Task: estimate the r2SCANh result for Sc$_7$In$_{24}$AlS$_{48}$ in R3.
Answer: formation energy from the elements -1.08 eV per atom

Task: estimate the DFT (PBEsol) result for PrNiSi$_2$ in Cmcm.
Answer: formation energy from the elements -0.88 eV per atom

Task: estimate the r2SCAN meta-GGA result for Fe$_2$Al$_3$Si in P4mm.
Answer: formation energy from the elements -0.26 eV per atom

Task: estimate the r2SCANh result for Y$_4$Bi$_8$Ta$_3$SbO$_{28}$ in P2/m.
Answer: formation energy from the elements -2.34 eV per atom

Q: What does r2SCAN meta-GGA give for strontium pyrotantalate (Sr$_2$Ta$_2$O$_7$) in Cmc2$_1$?
A: The formation energy from the elements is -3.33 eV per atom.

Q: What does DFT (PBEsol) give for Ac$_3$P$_2$S in Immm?
A: The formation energy from the elements is -1.73 eV per atom.

Task: estimate the r2SCAN meta-GGA result for Ca$_5$InAl$_5$ in P$\bar{6}$m2.
Answer: formation energy from the elements -0.37 eV per atom

Task: estimate the r2SCANh result for Sn15SiS32 in R-3m.
Answer: formation energy from the elements -0.49 eV per atom

Task: estimate the r2SCAN meta-GGA result for Ru$_2$Si in Pnma.
Answer: formation energy from the elements -0.40 eV per atom

Q: What does r2SCAN+rVV10 give for Sc4SeS2 in Cmcm?
A: The formation energy from the elements is -1.72 eV per atom.

Q: What does HSEsol give for Bi$_3$In$_5$Se$_{12}$ in Ia$\bar{3}$d?
A: The formation energy from the elements is -0.46 eV per atom.

Q: What does r2SCANh give for LiCu$_{15}$Cd$_8$Si$_8$Se$_{24}$S$_8$ in P1?
A: The formation energy from the elements is -0.60 eV per atom.

Q: What does r2SCAN meta-GGA give for CaYMg$_6$ in Amm2?
A: The formation energy from the elements is -0.06 eV per atom.

Q: What does r2SCAN meta-GGA give for Hf$_3$TaN$_2$ in P2$_1$/m?
A: The formation energy from the elements is -1.27 eV per atom.

Q: What does r2SCAN meta-GGA give for CaBe$_2$P$_2$ in P$\bar{3}$m1?
A: The formation energy from the elements is -0.86 eV per atom.

Task: estimate the r2SCAN+rVV10 result for Co$_2$Ir in Cm.
Answer: formation energy from the elements 0.03 eV per atom